[vdW-DF-cx] NaBa3Ta2O9 (P-3m1), neutral Ba monovacancy (site 2 of 2), 45 atoms per supercell: density of states within about 0.4 eV of the Fermi level = 0.726 states/eV per atom
[vdW-DF-C09] CsLaSTe (R3m), neutral Te vacancy, 28-atom cell (remark: doubtful: the moment doesn't fit the electron count, so bands are partly filled on this k-mesh): net spin moment of the cell = 1.547 μB, largest spin moment on one atom = 0.299 μB